compound, system, theory, remark, ECoN(K), maximum K displacement from the ideal position [Å], average Ti–ligand bond length [Å], shortest Ti bond length [Å], ECoN(Ti), maximum Ti displacement from the ideal position [Å]
perovskite CaTiO3 containing 2 K-for-Ca substitution(s) and 1 O vacancy among 8 formula units, "configuration: lowest-energy found, stress: none, space group: Pm", r²SCAN+rVV10, not checked against measurements, 11.1, 0.04, 1.933, 1.833, 5.6, 0.15